r²SCAN+rVV10 with HSE06 band edges gives Bi on P's site in Ca6Bi2AsP in P21/c (in the growth that favours it most) a formation energy with the Fermi level at midgap of 0.91 eV.
r2SCAN predicts that the (0 0 1) face of ScZr5N4 in C2/m, #12 (half a plane of Zr termination above Zr and N) has a displacement of surface zirconium atoms away from the middle of the slab of -0.23 Å.